- dimethylamine adsorbed on an adsorbate-free Ru(10-10) surface, adsorbed as the whole molecule, 1.09 per square nanometre: rev-vdW-DF2 (remark: the same calculation in r2SCAN+rVV10 missed its lab check) ΔE_ads (negative means binding) -1.60 eV